{"formula": "GaAl5P4Sb2", "sg": "Cm", "case": "magnesium on the aluminum site (site 3 of 5), 20% Mg doping", "xc": "HSEsol", "remark": "doubtful", "M_tot per cell [Bohr magnetons]": 0.000, "largest local magnetic moment (spin contribution) [Bohr magnetons]": 0.000}
{"formula": "Cd3S2Te", "sg": "P3m1", "case": "bismuth on the tellurium site, -3% biaxial strain in the (0001) plane (indexed on the ordered cell), 1 in 4", "xc": "HSE06", "remark": "doubtful", "M_tot per cell [Bohr magnetons]": 0.014, "largest local magnetic moment (spin contribution) [Bohr magnetons]": 0.003}
{"formula": "NaBiTeSe", "sg": "P3m1", "case": "Co substituting for Na (5-fold site), 1 in 8", "xc": "PBEsol", "M_tot per cell [Bohr magnetons]": 2, "largest local magnetic moment (spin contribution) [Bohr magnetons]": 2.084}
{"formula": "ZnAl2Se2Te2", "sg": "C2", "case": "Si substituting for Al (site 1 of 2), 10% Si", "xc": "PBEsol", "remark": "doubtful: the moment doesn't fit the electron count, so bands are partly filled on this k-mesh", "M_tot per cell [Bohr magnetons]": 0.759, "largest local magnetic moment (spin contribution) [Bohr magnetons]": 0.120}